DFT results

DFT-HSE06 predicts that Ti3Si in Cmcm has a volume of 15.3 A^3/atom. DFT-PBEsol gives La6BiSe8 in Fm-3m a lowest optical phonon frequency at Γ (imaginary shown as negative) of 46.35 1/cm. r²SCAN+SOC predicts that Re₇V₂ in No. 164 ((0001) biaxial strain, ε = -1.6%) has an average DOS within approximately ±0.2 eV of the Fermi level of 0.722 states/eV per atom, a strain energy of 15.14 meV/atom and an average in-plane normal stress (+ tensile, − compressive) of -10.58 GPa. DFT-PBEsol predicts that AlLaS₃ in No. 221 has an E_form of -1.46 eV per atom. r²SCAN+SOC predicts that ordered In₀.₈Ga₀.₂P in No. 82 has an E_form of -0.40 eV per atom. DFT-r2SCAN gives vacancy-ordered double perovskite Rb2PtCl6 in Fm-3m (+1% biaxial strain in the (001) plane, other dimensions held) a strain energy of 0.568 meV/atom and an average in-plane normal stress (+ tensile, − compressive) of 0.318 GPa. DFT (LDA) gives Hf₅Zn₃ in No. 123 an average DOS within approximately ±0.2 eV of the Fermi level of 0.697 states/eV per atom. r²SCAN+D3(BJ) gives ordered In₀.₇₅Ga₀.₂₅S in No. 8 (+2% (100) biaxial strain, out-of-plane dimension fixed) an average nearest-neighbor distance ⟨d_NN⟩ of 2.466 Å, a min. In–1NN distance of 2.514 Å and a distance from In to its farthest first-shell neighbor of 2.779 Å. rVV10 gives C13H16Ru in P-1 (at 8 GPa) (remark: without LO-TO splitting) a maximum zone-center phonon frequency (no LO-TO splitting) of 3215 1/cm. SevenNet-0 (machine-learned potential) gives Mg₄RbSb₃ in No. 123 (remark: without LO-TO splitting) a maximum zone-center phonon frequency (no LO-TO splitting) of 234 1/cm. DFT-HSE06 predicts that Ca2GeO4 in P21/c has a theoretical band-gap energy of 5.52 eV. MACE-MPA-0+D3(BJ) (machine-learned potential) predicts that ordered In₀.₅Ga₀.₅Se in No. 156 has an E_form of -0.53 eV per atom. DFT-r2SCAN gives CoPt₃ in No. 65 (remark: without LO-TO splitting) a maximum zone-center phonon frequency (no LO-TO splitting) of 213 1/cm. r²SCAN+D3(BJ) gives Se₅Y in No. 63 a crystal density of 4.887 g cm⁻³, an average nearest-neighbor distance ⟨d_NN⟩ of 2.621 Å, an a-axis length of 3.939 Å, a b lattice parameter of 15.10 Å, a unit-cell edge length c of 11.06 Å and an average of the 8 shortest interatomic distances from the Y site of 2.902 Å. DFT-HSE06 predicts that BaHg4Sb2 in C2/m has a theoretical band-gap energy of 0.00 eV. DFT-r2SCAN gives Hf₃NbO₈ in No. 65 (uniaxial strain ∥ [010]: +1.5%) a distance from Nb to its farthest first-shell neighbor of 2.180 Å and a mean transverse strain ε_trans of -0.303 %.